An O atom (bonded to 3 Ga; 3.86 Å from the defect) (the higher in coupling of 2 such) at interstitial H (charge -1; as H on metal; nearest metals Ga at 1.5 Å, In at 3.0 Å, In at 3.0 Å, Ga at 3.1 Å and Ga at 3.2 Å) in amorphous In-Ga-O with In:Ga = 1:2 was studied in LAK on r2SCAN geometries (remark: such values missed their lab check; a learned potential made the glass; usually not the lowest form at this charge), where its quadrupole coupling C_Q of ¹⁷O equals 3.88 MHz.
A Ni interstitial defect in 4H-silicon carbide (P63mc) (total spin moment of 1 μB in the +1 charge state and 0 μB in the 0 charge state) was studied in DD-r2SCAN, where its transition level above valence band (+1/0) equals 0.82 eV and its transition level below conduction band (+1/0) equals 2.68 eV.
The reaction Ru(tmm)(CO)3 → Ru(tmm)(CO)2* + CO* (Ru(tmm)(CO)3 = tricarbonyl(trimethylenemethane)ruthenium) at a full inhibitor layer of 1,3-dimethylimidazol-2-ylidene (bound by IMe → C5H7N2* + ½ H2; 3.4 per nm²), less one molecule per cell, on bare Cu(111) surface (slab cell with a surface area of 1.48 nm²) was studied in rev-vdW-DF2//r2SCAN+rVV10 (remark: not checked against measurements; the inhibitors move aside, over an unknown barrier), where its transition-state energy (relative to the separated reactants) equals 0.91 eV, its activation barrier (from the adsorbed state) equals 1.32 eV, its shift of the transition-state energy by the inhibitor (inhibited less uninhibited surface, each at its best site) equals 0.97 eV and its reaction energy (from the separated reactants to the adsorbed products) equals 0.30 eV.
Within optB88-vdW//rev-vdW-DF2, the reaction Al(C2H5)(Cp)* → Al(C2H5)* + (Cp)* on Al/Rh-terminated RhAl(110) (remark: the same calculation in rev-vdW-DF2 missed its lab check) is found to have an activation barrier from the adsorbed reactant of 0.21 eV.
A surface Ru atom (bonded to 9 Ru, and to Cl of the adsorbate; 1.2 Å below the adsorbate-free surface's top heavy atom; one of 2 alike) beside intact adsorbed MoO2Cl2 on Ru(0001)-p(2×2)-O (θ = 1/4, hcp sites) (at a coverage of 0.99/nm²) was studied in r2SCAN on r2SCAN+rVV10 geometries (remark: at best metastable, as a reacted form is lower), where its Bader charge of Ru (ground state) equals 0.12 e and its Bader charge of Ru (with the core hole, counting its charge) equals -0.18 e.
an isolated system of one neutral carbon atom and one neutral barium atom (lowest-energy electronic solution found, classical scattering integral over the repulsive part of the pair potential, energy as ECM) was studied in scalar-relativistic ωB97M-V (remark: not checked against measurements), where its momentum-transfer cross section (at 100 eV) equals 3.02 Å², its momentum-transfer cross section (at 300 eV) equals 1.73 Å², its momentum-transfer cross section (at 1000 eV) equals 0.809 Å² and its momentum-transfer cross section (at 3000 eV) equals 0.352 Å².
the gas-phase ion-pair formation e⁻ + TaCl2(OMe) → TaCl(OMe)⁺ + Cl⁻ + e⁻ was studied in B2GP-PLYP-D3(BJ)//ωB97X-D3(BJ) (remark: not checked against measurements), where its thermochemical threshold energy at 0 K equals 8.37 eV.
Within HISS, an O vacancy with added 2 F near the interface of Al2O3 on Al0.25Ga0.75N(0001) (depth 1.1 Å in a-Al2O3 from interface 2 with the N face (000-1) of Al0.25Ga0.75N) (remark: one site in one model; shallow levels aren't counted) is found to have a stable charge across the gap of Al0.25Ga0.75N of 0.00 e.
gaseous Nb(NtBu)F2⁺ (cation of: (tert-butylimido)difluoroniobium) was studied in ωB97M-V//ωB97X-D3(BJ), where its ground-state spin multiplicity equals 1.
Within GGA-PBEsol, Mg substituting for Al at the Σ3 (112)[1-10] symmetric tilt grain boundary in CsCl-type NiAl (one solute atom per 0.80 nm²) (remark: not checked against measurements) is found to have a segregation energy from a substitutional site in bulk NiAl (negative if bound) (most stable site) of -0.10 eV.
An isolated 1.17 nm thick (110) slab of tantalum (Im-3m) (thickness 5 ML, temperature 300 K, current direction [001]) was studied in r²SCAN (remark: not checked against measurements), where its ballistic conductance per width equals 23.3 G₀/nm, its ballistic conductance per cross-sectional area equals 1.54 ×10¹⁵ S/m², its ratio to the bulk's ballistic conductance per area equals 0.877 and its ratio to the bulk's conductivity (at the same constant relaxation time) equals 0.793.
A pair made of a H interstitial defect and a H interstitial defect in gallium nitride (charge 0, atom: N with 4 Ga at 1.94 to 1.98 Å, 2.2 Å from the defect) was studied in PBEsol ΔSCF on r2SCAN geometries (remark: such values missed their lab check), where its core-level N 1s binding-energy shift (relative to the perfect crystal) equals -0.09 eV.
Within LAK on r2SCAN geometries, a Zn atom (neighbours O at 1.91, 1.98 and 2.05 Å; nearest metal Zn at 2.81 Å; 2.03 Å from the defect) with the most spin in its sphere at an O vacancy holding one H (charge 0; as H on metal; the missing O was bonded to 5 Zn; nearest metals Zn at 2.0 Å, Zn at 2.2 Å, Zn at 2.2 Å, Zn at 2.4 Å and Zn at 2.4 Å) in amorphous Ga-Zn-O with Ga:Zn = 1:5 (remark: not checked against measurements; a learned potential made the glass; it may ionize in a larger cell; the isotropic part lacks core polarization; this form is never the stable one in HSE06) is found to have an isotropic ⁶⁷Zn hyperfine coupling of 342 MHz, a principal ⁶⁷Zn hyperfine value (smallest in size) of 329 MHz, a principal ⁶⁷Zn hyperfine value (middle in size) of 333 MHz and a principal ⁶⁷Zn hyperfine value (largest in size) of 363 MHz.
gaseous GeN (name: germanium mononitride) was studied in CCSD(T)//ωB97X-D3(BJ) (remark: not checked against measurements), where its vertical ionization energy equals 9.82 eV, its adiabatic ionization energy equals 9.46 eV, its vertical electron affinity equals 3.00 eV, its adiabatic electron affinity equals 3.01 eV and its anion vertical detachment energy equals 3.12 eV.
the I adatom defect in free-standing monolayer MoS2 (2H phase) was studied in HSE (remark: not checked against measurements), where its formation energy when neutral (from solid I) equals 0.88 eV.
Within harmonic transition-state theory on RPBE//rev-vdW-DF2, the decomposition of adsorbed SiCl2OC(CH3)(CHC(CH3)(O)) to adsorbed acetylacetonate and adsorbed SiCl2 on the silicon-terminated (011) surface of IrSi (indexed with b < a < c) (acac: acetylacetonate) is found to have a log10 of the forward rate constant in s⁻¹ (200 °C) of 3.7, a log10 of the forward rate constant in s⁻¹ (300 °C) of 5.3, a log10 of the forward rate constant in s⁻¹ (400 °C) of 6.5 and a log10 of the backward rate constant in s⁻¹ (300 °C, per site at unit coverages) of 5.0.
Within r2SCAN+rVV10, octafluorocyclobutane adsorbed on hydroxylated monoclinic HfO2(-111), with 2.3 terminal OH and 2.3 bridging OH per nm² (coverage 0.76 per nm², intact) is found to have a deformation energy of the surface of 0.03 eV, a deformation energy of the adsorbate of 0.03 eV, an interaction energy of the deformed adsorbate and surface of -0.72 eV and a nonlocal dispersion term of the adsorption energy of -0.41 eV.
Within LAK, SrPd4B (Pnma) (r2SCAN structure, axes b < a < c) is found to have a ballistic conductance per area (across the (111) plane) of 0.326 ×10¹⁵ S/m².
Within PBE0-D3(BJ)//ωB97X-D3(BJ), the gas-phase ion-pair formation e⁻ + SiH2Et2 → SiHEt2⁺ + H⁻ + e⁻ (remark: not checked against measurements) is found to have a thermochemical threshold energy at 0 K of 9.69 eV.
Within optB88-vdW//r2SCAN+rVV10, the reaction N-H* + HfCp2Cl2 → N-Hf(C5H5)2Cl* + HCl (HfCp2Cl2 = dichlorobis(cyclopentadienyl)hafnium) at a full inhibitor layer of acetic acid (bound by AcOH + NH2* → C2H3O2* + NH3; 4.3 per nm²) on a-Si3N4 surface bearing 4.3 NH2 groups and 4.3 NH groups per nm² (slab cell with a surface area of 1.16 nm²) (remark: not checked against measurements; a spectator ligand has slipped on or left its metal; its edge-sharing tetrahedra may be unusually reactive; one patch of a glass that a learned potential made; the slab has a lower form) is found to have a reaction energy (from the separated reactants to the adsorbed products) of 2.32 eV.
Within harmonic transition-state theory on rev-vdW-DF2, the reaction TaI4* → TaI3* + I* on Si-terminated TaSi2(10-12) (remark: this method missed its lab check on barriers; the surface itself rearranges) is found to have a log10 of the backward rate constant in s⁻¹ (300 °C, per site at unit coverages) of 7.9.
Within a collision-limit estimate on CCSD(T)//PBE0-D3(BJ) with Lindemann falloff, the gas-phase reaction MoOCl2 → MoOCl + Cl (remark: not checked against measurements) is found to have a log10 of an upper bound on the rate constant in s⁻¹ (300 °C, in 100 Pa of N2) of -24.4.
Within GGA-PBEsol, FE-phase ZrO2 (Pca21) with [La] = 6.25% of cation sites, compensating [V_O] = 1.56% of O sites and the dopants filling consecutive cation c-planes one by one (fully relaxed Zr30La2O63 supercell) is found to have a mean static permittivity (at fixed strain) of 27.9, a static permittivity along the long axis a (at fixed strain) of 24.5, a static permittivity along b (at fixed strain) of 29.2 and a static permittivity along the polar axis c (at fixed strain) of 30.0.
an isolated slab with 6 metal-atom layers built from bulk P21/c Hf0.5Zr0.5O2 in the (-111) orientation (Hf and Zr in alternate planes, bare, doped with 2 Gd for Hf and 1 O vacancy per 44 Å² cell, dopants in the middle layers) was studied in one-shot HSE06 on r2SCAN+rVV10 orbitals and geometries (remark: not checked against measurements; the k-mesh can miss a band edge; 4f levels left out), where its ionisation energy (face with the higher vacuum level) equals 7.64 eV, its ionisation energy (face with the lower vacuum level) equals 7.15 eV, its electron affinity (face with the higher vacuum level) equals 3.00 eV, its electron affinity (face with the lower vacuum level) equals 2.52 eV and its calculated band gap (counting any surface states) equals 4.64 eV.